DFT results

compound  case  functional  remark  result
wurtzite-type AlN  (0001) film, equibiaxial in-plane strain -1%, uniformly polarized single domain  DFT (r2SCAN)  not checked against measurements  C11 427 GPa; C12 153 GPa; C13 106 GPa; C33 413 GPa; C44 119 GPa
gaseous Ti(OMe)⁺  triplet, cation of: methoxotitanium  ωB97X-D3(BJ)  -  zero-point energy 1.131 eV; ω_min (harmonic) 137 cm^-1; largest harmonic wavenumber 3179 cm^-1